| crystal | space group | system | functional | result |
|---|---|---|---|---|
| T2-Ta5B2Si | I4/mcm | neutral V_{Ta} (4-fold site), 32-atom cell | DFT-PBEsol | near-Fermi-level density of states (DOS, window half-width ≈ 0.4 eV) 0.314 states/eV per atom |
| MnCo2Sn | Fm-3m | Ge_{Co}, 1 in 16 | r²SCAN+rVV10 | near-Fermi-level density of states (DOS, window half-width ≈ 0.4 eV) 0.358 states/eV per atom; electron spin polarization in an energy window around EF 17.52 %; net magnetic moment of the simulation cell (spin only) 45.06 μ_B; highest spin moment of any atom 3.580 μ_B |
| Ta2AgF12 | P-1 | O substituting for F (site 4 of 6), 1 in 24 | vdW-DF2 | near-Fermi-level density of states (DOS, window half-width ≈ 0.4 eV) 0.159 states/eV per atom |
| SnSb3 | R-3m | Pb_{Sb}, 1 in 24 | r²SCAN+SOC | near-Fermi-level density of states (DOS, window half-width ≈ 0.4 eV) 0.346 states/eV per atom |